When a surface Ti atom (bonded to 5 N, and to N of the adsorbate; 0.1 Å below the adsorbate-free surface's top heavy atom) beside intact adsorbed Zr(NMe2)4 on clean TiN(100) surface (adsorbate coverage of 0.86 per nm²) is calculated with r2SCAN ΔSCF on r2SCAN+rVV10 geometries (remark: its lab check passed, but had no case like this; its calibration, in a metal, may not carry over), the Ti 2p3/2 core-level binding energy (CLBE, Fermi-level reference, aligned to one measured peak) is 454.64 eV.

When a surface Ti atom (bonded to 8 Si, and to F of the adsorbate; 0.1 Å above the adsorbate-free surface's top heavy atom; one of 2 alike) beside reacted hexafluorobutadiene (split into C4F3 (on Si and Ti) and 3 × F (on Ti)) on pristine (001) facet of C54-type TiSi2 (adsorbate coverage of 0.64 per nm²) is calculated with RPBE ΔSCF on r2SCAN+rVV10 geometries (remark: its lab check passed, but had no case like this; the thin slab distorts; the surface is metastable, as it has a lower form; its calibration, in a metal, may not carry over; other products may be lower), the Ti 2p3/2 core-level binding energy (CLBE, Fermi-level reference, aligned to one measured peak) is 454.44 eV.